- cubic ScRuRhSb in F-43m, No. 216, Ru-99 Mossbauer data: r2SCAN isomeric shift of ruthenium referred to Ru metal -0.68 mm/s, eQV_zz(Ru) 0.00 mm/s
- trigonal K3U2ZrO9 in P3m1, No. 156: r2SCAN+U fully spin-polarised energy range at the top of the valence band 1.07 eV, width of the fully spin-polarized energy window above the CBM 0.03 eV